First-principles data

Within PBE0-D3(BJ)//ωB97X-D3(BJ), the pre-reaction complex of the gas-phase oxidative addition RhCl(PF3)2 + HCl → RhHCl2(PF3)2 (singlet) (remark: not checked against measurements) is found to have an enthalpy minus the summed enthalpies of the isolated reactants, all at 298 K of -76.3 kJ mol⁻¹.

Within r²SCAN, the fcc Ir(111) / D513 Ni2Al3(11-20) junction (listed from the bottom up, matched at 11:2 surface cells, strained by up to 2.6%, each crystal's close-packed rows turned from the last one's by 2°) (remark: this method missed its lab check; an idealized interface) is found to have a Wad of the Ir/Ni2Al3 interface with Ir below of 4.29 J m-2.

Within PBE0-D4//rev-vdW-DF2, solid Zn(C11H25NPSe)2 (C11H25NPSe has SMILES CC(C)N=P([Se-])(C(C)(C)C)C(C)(C)C) (molecular crystal, space group P21) (remark: the same calculation in rev-vdW-DF2 missed its lab check on differences between like compounds) is found to have a ΔE_sub (static, no vibrations) of 129.3 kJ mol⁻¹, a subl. enthalpy (298 K) of 127.1 kJ mol⁻¹ and a D4 vdW part of the vibrationless sublimation energy of 144.0 kJ mol⁻¹.

the reaction cyclo[CH2CHCHCHCHCH]* → C6H6* + H* on Al-terminated RuAl(100) was studied in rev-vdW-DF2 (remark: not checked against measurements), where its reaction energy with each species adsorbed separately equals -0.07 eV.

An ordered monolayer of the sulfonic acid C12H26O3S (R-SO3H → RSO3* + ½ H2, R = dodecyl) on bare (0001)-oriented ruthenium surface (3.17 molecules per nm², 1 per cell) was studied in rev-vdW-DF2 (remark: this kind of calculation missed its lab check; such tilts were far too large), where its chain tilt with respect to the substrate normal equals 58 deg.

Within r2SCAN+rVV10, an MFM capacitor at 0 V (ferroelectric: tetragonal P4mm BaTiO3 (001), both electrodes: Pt (001)) (17 cation planes thick, ending in BaO, fcc Pt strained to fit the film, abrupt single-domain model) (remark: not checked against measurements) is found to have a minor principal strain imposed on the electrode to fit the film (positive in tension) of 0.8 % and a higher principal misfit strain in the electrode fitted to the film (+ tensile, − compressive) of 0.8 %.

Within HSE06 ΔSCF on r2SCAN+rVV10 geometries, a surface O atom (bonded to H and 2 Al; donating an H bond to O; 2.5 Å below the adsorbate-free surface's top heavy atom) beside intact adsorbed AlCl3 on amorphous Al2O3 with a surface OH density of 7.2 nm⁻² (coverage 0.90 per nm²) (remark: its lab check passed, but had no case like this; one small patch, and a learned potential made the glass; the surface is metastable, as it has a lower form; a bond of the surface opens) is found to have an O 1s binding energy (referenced to the vacuum level of the adsorbate-free surface, calibrated to one measured line) of 538.01 eV and an oxygen 1s core-electron binding energy shift (ΔCEBE) from the same level in the substrate of 2.02 eV.

Within LAK on r2SCAN geometries, an O atom (bonded to 2 Ga and 1 Zn; 1.88 Å from the defect) at an O vacancy holding two H (charge +2; as one H on metal and a hydroxyl; the missing O was bonded to 2 Ga and 1 Zn; nearest metals Ga at 1.7 Å, Ga at 2.1 Å, Zn at 2.2 Å, Zn at 3.3 Å and Zn at 3.5 Å) in non-crystalline Ga-Zn oxide of metal composition Ga:Zn = 1:1 (remark: such values missed their lab check; a learned potential made the glass) is found to have a ¹⁷O QCC (C_Q) of 3.71 MHz.

Within RPBE//rev-vdW-DF2, N2 on Al/Ni-terminated NiAl(110) (remark: the same calculation in rev-vdW-DF2 missed its lab check) is found to have a binding energy to the surface (negative if bound) of 0.22 eV and a formation energy (reference species: NH3(g), H2(g)) of 1.83 eV.

Within r2SCAN with semicore states, an O atom (bonded to 4 Zn at 1.89 to 2.03 Å) in non-crystalline In-Zn oxide of metal composition In:Zn = 1:2 (defect-free, quenched sample 2) (remark: such values missed their lab check; a learned potential made the glass) is found to have a ¹⁷O QCC (C_Q) of 1.08 MHz.

Within rev-vdW-DF2, bond cleavage in Si3H8* giving SiH3SiH2SiH2* + H* on Si-terminated C54-TiSi2(111) after preadsorption of 10.3 Cl atoms nm⁻² (1.36 nm² cell) (remark: this method missed its lab check on clean surfaces' barriers; the surface itself rearranges; the layer rearranges into a lower form than its reference; an adsorbed state may be short-lived; it may split as it lands; the layer has a lower arrangement that the search missed; counts from the reactant's rearranged layer; the top may be too high, as its layer is in a higher form than the reactant's; may include a further rebuilding of the surface) is found to have an activation energy from the adsorbed reactant of 1.97 eV.

Within r²SCAN, Al-Mo divacancy in Al5Mo (space group R-3c) (remark: not checked against measurements; a lower path may exist; uses lower magnetic states in which it wasn't relaxed) is found to have a saddle-point volume minus initial-state volume for a basal-plane jump of 5.3 Å³, a Vineyard prefactor of the jump rate, basal-plane hop of 210 THz and an absolute value of the imaginary vibrational frequency at the transition state for diffusion within the basal plane of 4.3 THz.

β-Ga2O3 (space group C2/m) doped with 6.3×10²⁰ cm⁻³ F substituting for 1.11% of the O (periodic array of neutral dopants, site beside 3 Ga (1 of them tetrahedral), at the undoped r2SCAN lattice, site symmetry m, no spin-orbit coupling) was studied in LAK on r2SCAN geometries (remark: the same calculation in HSE06 missed its lab check; another form is close in energy, and other methods may prefer it), where its electron optical effective mass along a from the rigid bands of the pristine host at equal carrier density equals 0.400 m0, its b-axis optical effective mass of the pure host with the Fermi level rigidly shifted to give the same electron density equals 0.393 m0 and its optical effective mass perpendicular to the ab plane of the undoped host in the rigid-band approximation at the same electron concentration equals 0.386 m0.

Within rev-vdW-DF2, atomic I adsorbed on Co(0001) (remark: this method missed its lab check) is found to have a binding energy to the surface (negative if bound) of -3.25 eV and a formation energy (reference species: HI(g), H2(g)) of -2.13 eV.

Within LAK with a full core hole on r2SCAN geometries, an O atom (neighbours Ga at 1.85 Å (which has 4 O), Ga at 1.85 Å (4 O), Zn at 2.02 Å (3 O); 3.46 Å from the defect) at an O vacancy (charge 0; the missing O was bonded to 1 Ga and 2 Zn; nearest metals Ga at 1.5 Å, Zn at 1.6 Å, Zn at 2.6 Å, Ga at 2.9 Å and Zn at 3.7 Å) in a-InGaZnO (In:Ga:Zn = 1:3:6) (1 eV broadening, energy scale calibrated to ZnO's measured peak) (remark: not checked against measurements; a learned potential made the glass; includes a lasting rearrangement of the glass) is found to have an O K-edge XANES peak height (absolute cross section, peak 1 of 3) of 0.87 Mb, an O K-edge XAS intensity at the top of peak 2 of 3 (as a cross section) of 1.09 Mb and an O K-edge absorption cross section at the 3rd of 3 peaks of 0.37 Mb.

Within ωB97M-V//r2SCAN+rVV10, the reaction Al* + 3 F* + Hacac(g) → Al vacancy + AlF2(acac)(g) + HF(g) at a top Al atom (originally bonded to 4 F and 2 O) on amorphous AlOF (in a rebuilt form of the surface, 1.39 nm² cell) (remark: r2SCAN+rVV10 missed its lab check on which materials etch; one site of one small amorphous model) is found to have a net reaction energy per atom removed of 4.19 eV.

gaseous MgEt2 (name: diethylmagnesium) was studied in CCSD(T)//ωB97X-D3(BJ) (remark: not checked against measurements), where its vertical ionization energy equals 8.10 eV, its IE_ad equals 7.62 eV, its electron affinity (adiabatic) equals 0.16 eV and its first VDE of the corresponding monoanion equals 0.58 eV.

Within rev-vdW-DF2, the band of the scissor of CH2 bonded to two C (mixed with the antisymmetric deformation of CH3 bonded to O; antisymmetric deformation of CH3 bonded to C; 2 modes per cell) at the reacting site after the step O-H* + Si(nPr)(OMe)3 → O-Si(nPr)(OMe)2* + MeOH on alpha-cristobalite SiO2 (101) surface carrying 4.9 × 10¹⁴ single silanols/cm² (1.6 nm² cell) (remark: such values missed their lab check in r2SCAN+rVV10; the product may have lower forms) is found to have a harmonic vibrational frequency (intensity-weighted average) of 1442 cm^-1.

MgIn3 (space group Pm-3m) was studied in RPBE (remark: not checked against measurements), where its electron-phonon coupling constant λ equals 0.634, its transport e-ph coupling strength λtr equals 0.550 and its ω_log equals 7.00 meV.

an m-HfO2 (010) slab in vacuum (P21/c, 5 cation layers) (bare) was studied in HSE06 on r2SCAN+rVV10 geometries (remark: not checked against measurements; it may have no barrier to the lower form; only metastable), where its surface formation energy (mean of both faces) equals 1.79 J m-2, its E − E(bulk monoclinic P21/c) equals 587.3 meV per cation and its absolute vacuum-level difference between the two surfaces equals 0.09 eV.

Within a collision-limit estimate on CCSD(T)//PBE0-D3(BJ), the gas-phase reaction AlMe2F → AlMeF + Me (remark: not checked against measurements) is found to have a log₁₀ of the upper-bound high-pressure-limit rate coefficient in s⁻¹ at 200 °C of -20.6, a log₁₀ of the upper-bound high-pressure-limit rate coefficient in s⁻¹ at 300 °C of -13.9 and a log₁₀ of the upper-bound high-pressure-limit rate coefficient in s⁻¹ at 400 °C of -9.3.

polar orthorhombic (Pca21) ZrO2 with Y on 6.25% of the cation sites, Ce on 3.12% of the cation sites and compensating vacancies on 1.56% of the O sites (stress-free, one quasi-random Zr29Y2CeO63 cell) was studied in r2SCAN+rVV10, where its direction-averaged clamped-strain static permittivity equals 26.0, its static k value along the long a-axis at fixed strain equals 21.8, its static relative permittivity εr along the b axis at constant strain equals 26.9 and its static dielectric constant parallel to the polarization axis c at constant strain equals 29.3.

Within RPBE on rescaled rev-vdW-DF2 geometries, substitutional Ti at the Sc site 0.2 Å below the Al/Sc-terminated Al3Sc(111) surface (remark: the same calculation in rev-vdW-DF2 missed its lab check on pure metals) is found to have a reaction energy ΔE for host + Ti(s) → Ti-substituted host + Sc(s) of 0.13 eV and an impurity segregation energy, E(this site) − E(same site type 4.9 Å deep) of -0.12 eV.

α-PbO2-type TiO2 with 1 Sn substituted for Ti per 8 formula units (stress-free) was studied in PBEsol (remark: the same calculation in r2SCAN+rVV10 missed its lab check; these methods wrongly put other TiO2 phases below rutile; the α-PbO2-type cell's phonons weren't tested), where its energy difference ΔE relative to the rutile structure equals -28.5 meV per formula unit.

Within optB88-vdW on rev-vdW-DF2 geometries, an ordered monolayer of the alcohol C10H5F17O (R-OH → RO* + H*, R = 1H,1H,2H,2H-perfluorodecyl, H* on a surface anion) on unfunctionalized Cu2O(111) (remark: not checked against measurements; a non-stoichiometric surface may be more stable; a small difference, which magnifies errors; at one density or more, protons moved, so the layer isn't quite the equation's product; at one density or more, includes a rearrangement of the surface) is found to have a reaction energy per additional molecule as coverage goes from 2.15 to 3.23 nm⁻² (negative if favourable) of -3.0 eV.

Within r2SCAN+rVV10, the band of the C-H stretch of CH bonded to two C and Hf (8 modes per cell) at the reacting site after the step N-H* + Hf(MeCp)2Me(OMe) → N-Hf(MeCp)2(OMe)* + CH4 on β-Si3N4(0001) functionalized with NH2 at 6.0/nm² and NH at 6.0/nm² (1.5 nm² cell) (remark: not checked against measurements; the product may have lower forms) is found to have an IR intensity per cell from the dynamic dipole normal to the surface of 5.8 km/mol.

NH2 adsorbed on Mo(110) with a precoverage of 12.5 CO nm⁻² (1.12 nm² cell) was studied in RPBE//rev-vdW-DF2 (remark: the same calculation in rev-vdW-DF2 missed its lab check on clean surfaces), where its formation energy (reference species: NH3(g), H2(g)) equals 0.62 eV and its change in adsorption energy relative to the clean surface (positive = weaker binding) equals 1.36 eV.

Within HSE06, C on N's site next to a vacancy of B in BN (space group F-43m) (in its lowest form at each charge) (remark: it may have changed its form; not checked against measurements) is found to have a (-1/-2) transition level above the valence band maximum under -2% biaxial (001) in-plane strain, for the lowest-energy orientation of 2.766 eV.

the aqueous cleavage of the Si-O bond of SiF-O at a corner of the cage Si4O6, whose other corners bear H (a cluster model of SiO2) by water (3 further explicit waters, in pure water, associative path) was studied in ωB97M-V/C-PCM//B3LYP-D4 (remark: this method missed its lab check), where its Δ‡G at 25 °C (greatest increase from the reactants or any preceding local minimum) equals 35.3 kJ mol⁻¹ and its log10 of the per-bond transition state theory rate in s⁻¹ at 25 °C in pure H2O equals 6.6.

Cu_i in HfB2 (space group P6/mmm) was studied in PBEsol on r2SCAN geometries (remark: not checked against measurements; may not be converged with the cell's size; it pushes an atom of B off its site), where its dissolution energy of Cu, referenced to bulk Cu equals 7.40 eV.

the gas-phase reaction GaEt3(OH2) → GaEt3 + H2O was studied in a collision-limit estimate on ωB97M(2)//PBE0-D3(BJ) (remark: not checked against measurements), where its log₁₀ of the upper-bound high-pressure-limit rate coefficient in s⁻¹ at 200 °C equals 12.7.

An In atom (bonded to 5 O; 2.58 Å from the defect) at an O vacancy holding two H (charge +2; as one H on metal and a hydroxyl; the missing O was bonded to 4 In; nearest metals In at 2.0 Å, In at 2.3 Å, In at 2.4 Å, In at 2.7 Å and In at 3.6 Å) in a-InGaZnO (In:Ga:Zn = 2:1:1) was studied in r²SCAN (remark: such values missed their lab check, which had only other elements; a learned potential made the glass), where its ¹¹⁵In NMR quadrupolar coupling parameter C_Q equals 76 MHz and its EFG asymmetry parameter η equals 0.73.